Computed values

According to r2SCAN shifted to the HSE06 gap, terbium sesquioxide in C2/m, No. 12 (remark: 4f levels left out) has a direct optical absorption onset E$_{onset}$ at 1 μm⁻¹ of 5.80 eV, a calculated blueshift of the absorption onset from the bandgap of 0.31 eV, a direct optical absorption onset E$_{onset}$ at 10 μm⁻¹ of 6.35 eV, a direct-transition absorption coefficient α(589 nm) of 0.00 per μm and a η$_{max}$ of an ideal 0.5 μm thick solar cell (direct transitions only) of 0.0 %.
According to r2SCAN shifted to the HSE06 gap, NH$_{4}$NaLi$_{2}$(SO$_{4}$)$_{2}$ in C2, No. 5 has a direct optical absorption onset E$_{onset}$ at 1 μm⁻¹ of 8.52 eV, a calculated blueshift of the absorption onset from the bandgap of 1.35 eV, a direct optical absorption onset E$_{onset}$ at 10 μm⁻¹ of 9.45 eV, a direct-transition absorption coefficient α(589 nm) of 0.00 per μm and a η$_{max}$ of an ideal 0.5 μm thick solar cell (direct transitions only) of 0.0 %.
According to r2SCAN+rVV10 shifted to the HSE06 gap, CH$_{9}$Cl$_{2}$N$_{5}$ in P2$_{1}$/c, No. 14 has a direct optical absorption onset E$_{onset}$ at 1 μm⁻¹ of 6.28 eV, a calculated blueshift of the absorption onset from the bandgap of 0.01 eV, a direct optical absorption onset E$_{onset}$ at 10 μm⁻¹ of 6.45 eV, a direct-transition absorption coefficient α(589 nm) of 0.00 per μm and a η$_{max}$ of an ideal 0.5 μm thick solar cell (direct transitions only) of 0.0 %.
According to r2SCAN+rVV10 shifted to the HSE06 gap, Cs$_{2}$SrBr$_{2}$Cl$_{2}$ in I4/mmm, No. 139 has a direct optical absorption onset E$_{onset}$ at 1 μm⁻¹ of 5.81 eV, a calculated blueshift of the absorption onset from the bandgap of 0.06 eV, a direct optical absorption onset E$_{onset}$ at 10 μm⁻¹ of 6.60 eV, a direct-transition absorption coefficient α(589 nm) of 0.00 per μm and a η$_{max}$ of an ideal 0.5 μm thick solar cell (direct transitions only) of 0.0 %.
According to r2SCAN+U shifted to the HSE06 gap, Sr$_{2}$CrO$_{4}$ (strontium chromium oxide) in Pnma, No. 62 has a direct optical absorption onset E$_{onset}$ at 1 μm⁻¹ of 3.38 eV, a calculated blueshift of the absorption onset from the bandgap of 0.31 eV, a direct optical absorption onset E$_{onset}$ at 10 μm⁻¹ of 3.75 eV, a direct-transition absorption coefficient α(589 nm) of 0.00 per μm and a η$_{max}$ of an ideal 0.5 μm thick solar cell (direct transitions only) of 1.8 %.
At the r2SCAN shifted to the HSE06 gap level, KInZrF$_{6}$ (potassium indium zirconium fluoride) in P$\bar{3}$1c, No. 163 shows a direct optical absorption onset E$_{onset}$ at 1 μm⁻¹ of 4.31 eV, a calculated blueshift of the absorption onset from the bandgap of 0.00 eV, a direct optical absorption onset E$_{onset}$ at 10 μm⁻¹ of 4.58 eV, a direct-transition absorption coefficient α(589 nm) of 0.00 per μm and a η$_{max}$ of an ideal 0.5 μm thick solar cell (direct transitions only) of 0.0 %.
At the r2SCAN+rVV10 shifted to the HSE06 gap level, Na$_{2}$LiGaBr$_{4}$ (sodium lithium gallium bromide) in Imma, No. 74 shows a direct optical absorption onset E$_{onset}$ at 1 μm⁻¹ of 3.93 eV, a calculated blueshift of the absorption onset from the bandgap of 0.11 eV, a direct optical absorption onset E$_{onset}$ at 10 μm⁻¹ of 4.46 eV, a direct-transition absorption coefficient α(589 nm) of 0.00 per μm and a η$_{max}$ of an ideal 0.5 μm thick solar cell (direct transitions only) of 0.1 %.
At the r2SCAN shifted to the HSE06 gap level, KTlCr$_{2}$O$_{8}$ (potassium thallium chromium oxide) in P$\bar{3}$, No. 147 shows a direct optical absorption onset E$_{onset}$ at 1 μm⁻¹ of 3.57 eV, a calculated blueshift of the absorption onset from the bandgap of 0.13 eV, a direct optical absorption onset E$_{onset}$ at 10 μm⁻¹ of 3.72 eV, a direct-transition absorption coefficient α(589 nm) of 0.00 per μm and a η$_{max}$ of an ideal 0.5 μm thick solar cell (direct transitions only) of 0.9 %.
At the r2SCAN+U shifted to the HSE06 gap level, ZnFe$_{2}$F$_{6}$ (zinc iron fluoride) in P4$_{2}$/mnm, No. 136 shows a direct optical absorption onset E$_{onset}$ at 1 μm⁻¹ of 5.95 eV, a calculated blueshift of the absorption onset from the bandgap of 2.71 eV, a direct optical absorption onset E$_{onset}$ at 10 μm⁻¹ of 6.89 eV, a direct-transition absorption coefficient α(589 nm) of 0.00 per μm and a η$_{max}$ of an ideal 0.5 μm thick solar cell (direct transitions only) of 0.0 %.
According to r2SCAN+rVV10 shifted to the HSE06 gap, silicon disulfide in P2$_{1}$/c, No. 14 has a direct optical absorption onset E$_{onset}$ at 1 μm⁻¹ of 4.49 eV, a calculated blueshift of the absorption onset from the bandgap of 0.21 eV, a direct optical absorption onset E$_{onset}$ at 10 μm⁻¹ of 4.95 eV, a direct-transition absorption coefficient α(589 nm) of 0.00 per μm and a η$_{max}$ of an ideal 0.5 μm thick solar cell (direct transitions only) of 0.0 %.
At the r2SCAN+rVV10 shifted to the HSE06 gap level, C$_{7}$H$_{17}$NO$_{2}$Si in P2$_{1}$, No. 4 shows a direct optical absorption onset E$_{onset}$ at 1 μm⁻¹ of 6.85 eV, a calculated blueshift of the absorption onset from the bandgap of 0.32 eV, a direct optical absorption onset E$_{onset}$ at 10 μm⁻¹ of 7.55 eV, a direct-transition absorption coefficient α(589 nm) of 0.00 per μm and a η$_{max}$ of an ideal 0.5 μm thick solar cell (direct transitions only) of 0.0 %.
At the r2SCAN shifted to the HSE06 gap level, BaSm$_{2}$PdO$_{5}$ (barium samarium palladium oxide) in P4/mbm, No. 127 (remark: 4f levels left out) shows a direct optical absorption onset E$_{onset}$ at 1 μm⁻¹ of 4.15 eV, a calculated blueshift of the absorption onset from the bandgap of 0.12 eV, a direct optical absorption onset E$_{onset}$ at 10 μm⁻¹ of 4.26 eV, a direct-transition absorption coefficient α(589 nm) of 0.00 per μm and a η$_{max}$ of an ideal 0.5 μm thick solar cell (direct transitions only) of 0.0 %.
According to r2SCAN+U shifted to the HSE06 gap, FePaF$_{6}$ (iron protactinium fluoride) in Immm, No. 71 has a direct optical absorption onset E$_{onset}$ at 1 μm⁻¹ of 5.08 eV, a calculated blueshift of the absorption onset from the bandgap of 1.49 eV, a direct optical absorption onset E$_{onset}$ at 10 μm⁻¹ of 5.84 eV, a direct-transition absorption coefficient α(589 nm) of 0.00 per μm and a η$_{max}$ of an ideal 0.5 μm thick solar cell (direct transitions only) of 0.0 %.
According to r2SCAN+rVV10 shifted to the HSE06 gap, PrSBr in P2$_{1}$/c, No. 14 (remark: 4f levels left out) has a direct optical absorption onset E$_{onset}$ at 1 μm⁻¹ of 3.57 eV, a calculated blueshift of the absorption onset from the bandgap of 0.07 eV, a direct optical absorption onset E$_{onset}$ at 10 μm⁻¹ of 4.18 eV, a direct-transition absorption coefficient α(589 nm) of 0.00 per μm and a η$_{max}$ of an ideal 0.5 μm thick solar cell (direct transitions only) of 1.0 %.
At the r2SCAN+rVV10 shifted to the HSE06 gap level, Ac6MnSi2S14 in P3 shows a direct optical absorption onset E$_{onset}$ at 1 μm⁻¹ of 3.38 eV, a calculated blueshift of the absorption onset from the bandgap of 0.67 eV, a direct optical absorption onset E$_{onset}$ at 10 μm⁻¹ of 4.05 eV, a direct-transition absorption coefficient α(589 nm) of 0.00 per μm and a η$_{max}$ of an ideal 0.5 μm thick solar cell (direct transitions only) of 3.3 %.
At the r2SCAN shifted to the HSE06 gap level, aluminium niobate in Pbcn, No. 60 shows a direct optical absorption onset E$_{onset}$ at 1 μm⁻¹ of 4.47 eV, a calculated blueshift of the absorption onset from the bandgap of 0.22 eV, a direct optical absorption onset E$_{onset}$ at 10 μm⁻¹ of 4.63 eV, a direct-transition absorption coefficient α(589 nm) of 0.00 per μm and a η$_{max}$ of an ideal 0.5 μm thick solar cell (direct transitions only) of 0.0 %.
According to r2SCAN+U shifted to the HSE06 gap, Sr$_{3}$Fe$_{3}$SbSi$_{2}$O$_{14}$ in P321, No. 150 has a direct optical absorption onset E$_{onset}$ at 1 μm⁻¹ of 4.40 eV, a calculated blueshift of the absorption onset from the bandgap of 0.35 eV, a direct optical absorption onset E$_{onset}$ at 10 μm⁻¹ of 4.80 eV, a direct-transition absorption coefficient α(589 nm) of 0.00 per μm and a η$_{max}$ of an ideal 0.5 μm thick solar cell (direct transitions only) of 0.0 %.
At the r2SCAN+rVV10 shifted to the HSE06 gap level, SrSb$_{2}$F$_{10}$ in Cc, No. 9 shows a direct optical absorption onset E$_{onset}$ at 1 μm⁻¹ of 5.26 eV, a calculated blueshift of the absorption onset from the bandgap of 0.38 eV, a direct optical absorption onset E$_{onset}$ at 10 μm⁻¹ of 5.30 eV, a direct-transition absorption coefficient α(589 nm) of 0.00 per μm and a η$_{max}$ of an ideal 0.5 μm thick solar cell (direct transitions only) of 0.0 %.
According to r2SCAN+rVV10 shifted to the HSE06 gap, C$_{9}$H$_{5}$N$_{3}$ in P2$_{1}$/c, No. 14 has a direct optical absorption onset E$_{onset}$ at 1 μm⁻¹ of 3.14 eV, a calculated blueshift of the absorption onset from the bandgap of 0.01 eV, a direct optical absorption onset E$_{onset}$ at 10 μm⁻¹ of 3.21 eV, a direct-transition absorption coefficient α(589 nm) of 0.00 per μm and a η$_{max}$ of an ideal 0.5 μm thick solar cell (direct transitions only) of 3.2 %.
According to r2SCAN shifted to the HSE06 gap, NaYP4O12 in P21/c, #14 has a direct optical absorption onset E$_{onset}$ at 1 μm⁻¹ of 8.23 eV, a calculated blueshift of the absorption onset from the bandgap of 0.51 eV, a direct optical absorption onset E$_{onset}$ at 10 μm⁻¹ of 8.54 eV, a direct-transition absorption coefficient α(589 nm) of 0.00 per μm and a η$_{max}$ of an ideal 0.5 μm thick solar cell (direct transitions only) of 0.0 %.
At the r2SCAN shifted to the HSE06 gap level, K2ThTe3O12 in Pnma shows a direct optical absorption onset E$_{onset}$ at 1 μm⁻¹ of 4.02 eV, a calculated blueshift of the absorption onset from the bandgap of 0.36 eV, a direct optical absorption onset E$_{onset}$ at 10 μm⁻¹ of 4.93 eV, a direct-transition absorption coefficient α(589 nm) of 0.00 per μm and a η$_{max}$ of an ideal 0.5 μm thick solar cell (direct transitions only) of 0.0 %.
At the r2SCAN+U shifted to the HSE06 gap level, Mn$_{3}$CrP$_{6}$Te$_{2}$O$_{24}$ in P1, No. 1 shows a direct optical absorption onset E$_{onset}$ at 1 μm⁻¹ of 3.13 eV, a calculated blueshift of the absorption onset from the bandgap of 0.51 eV, a direct optical absorption onset E$_{onset}$ at 10 μm⁻¹ of 5.72 eV, a direct-transition absorption coefficient α(589 nm) of 0.00 per μm and a η$_{max}$ of an ideal 0.5 μm thick solar cell (direct transitions only) of 1.8 %.
At the r2SCAN shifted to the HSE06 gap level, Rb$_{3}$(AsF$_{6}$)Cl$_{2}$ in C2/m, No. 12 shows a direct optical absorption onset E$_{onset}$ at 1 μm⁻¹ of 5.15 eV, a calculated blueshift of the absorption onset from the bandgap of 0.19 eV, a direct optical absorption onset E$_{onset}$ at 10 μm⁻¹ of 8.19 eV, a direct-transition absorption coefficient α(589 nm) of 0.00 per μm and a η$_{max}$ of an ideal 0.5 μm thick solar cell (direct transitions only) of 0.0 %.
According to r2SCAN shifted to the HSE06 gap, Cs3Al2F9 in P63/mmc has a direct optical absorption onset E$_{onset}$ at 1 μm⁻¹ of 9.54 eV, a calculated blueshift of the absorption onset from the bandgap of 0.32 eV, a direct optical absorption onset E$_{onset}$ at 10 μm⁻¹ of 10.45 eV, a direct-transition absorption coefficient α(589 nm) of 0.00 per μm and a η$_{max}$ of an ideal 0.5 μm thick solar cell (direct transitions only) of 0.0 %.